DFT results

Formula	Symmetry	Case	Method	Remark	CBM effective mass [mₑ]
HgBe3Te4	P-43m, cubic	-	HLE17	-	0.18
MoMg2O5	Cmcm, orthorhombic	at 10 GPa	DFT-r2SCAN	-	1.30
Zn3GeS4	Pmm2, orthorhombic	-	DFT-HSE06	-	0.54
NpLi4O5	I4/m, tetragonal	-	DFT-PBEsol	doubtful	3.06